First-principles data

formula; case; method; remark; free-carrier optical mass for light polarised along c (rigid-band host, equal electron concentration) [m_e]; m_opt,⊥c (undoped host, RBA, matched electron concentration) [m_e]
P42/mnm SnO2 with [I_O] = 1.1×10²¹ cm⁻³ (2.08% of O sites); neutral dopant superlattice, lattice fixed at the undoped r2SCAN value, Cs site, without SOC; r2SCAN; "the same calculation in HSE06 missed its lab check; another form is close in energy, and other methods may prefer it"; 0.356; 0.435
GaAlAs2 (P-4m2) with Se on 1.56% of the As sites (3.4×10²⁰ cm⁻³); ordered alloy, periodic array of neutral dopants, at the undoped r2SCAN lattice, no spin-orbit coupling; r2SCAN; the same calculation in HSE06 missed its lab check; 0.337; 0.254
InGaZnO4 (R3m) with P on 11.1% of the Zn sites (1.4×10²¹ cm⁻³); crystal with Ga and Zn in separate layers, periodic array of neutral dopants, at the undoped r2SCAN lattice, site symmetry m, no spin-orbit coupling; LAK on r2SCAN geometries; "the same calculation in HSE06 missed its lab check; the host is distorted throughout the cell; another form is close in energy, and other methods may prefer it"; 0.518; 0.444
wz-CdS (P6_3mc) with 2.78% I substitution on the S sublattice, 5.5×10²⁰ cm⁻³; periodically arranged neutral impurities, cell dimensions from r2SCAN+rVV10 for the undoped crystal, no spin-orbit interaction; r2SCAN; the same calculation in HSE06 missed its lab check; 0.354; 0.387
rutile GeO2 (P42/mnm) containing 7.5×10²⁰ cm⁻³ substitutional Cl on O sites (1.04% site fraction); periodically repeated neutral dopants, lattice constants fixed at the undoped r2SCAN values, no SOC; TASK on r2SCAN geometries; the same calculation in HSE06 missed its lab check; 0.375; 0.460
Zn2SnO4 (P4122) containing 7.7×10²⁰ cm⁻³ substitutional Si on Zn sites (3.12% site fraction); periodic supercell, dopant charge state q = 0, site next to 4 O, undoped r2SCAN cell parameters, site point group 2, SOC not included; LAK on r2SCAN geometries; "the same calculation in HSE06 missed its lab check; another form is close in energy, and other methods may prefer it"; 0.460; 0.470
Zn2SnO4 (P4122) containing 7.7×10²⁰ cm⁻³ substitutional Ga on Zn sites (3.12% site fraction); periodic supercell, dopant charge state q = 0, site next to 6 O, undoped r2SCAN cell parameters, site point group 2, SOC not included; r2SCAN; "the same calculation in HSE06 missed its lab check; another form is close in energy, and other methods may prefer it"; 0.403; 0.397
Zn2SnO4 (P4122) with 6.25% F substitution for O (3.1×10²¹ cm⁻³); q = 0 dopants repeated periodically, site bonded to 3 Zn and 1 Sn, r2SCAN lattice constants of the undoped host, site point group 1, spin-orbit omitted; TASK on r2SCAN geometries; "the same calculation in HSE06 missed its lab check; another form is close in energy, and other methods may prefer it"; 0.599; 0.630
ZnO:P (P6_3mc, N_P = 5.9×10²⁰ cm⁻³, substitutional on 1.39% of the Zn sublattice); neutral dopants in a periodic supercell, lattice constants fixed at the undoped r2SCAN values, 3m site symmetry, without SOC; r2SCAN; the same calculation in HSE06 missed its lab check; 0.509; 0.530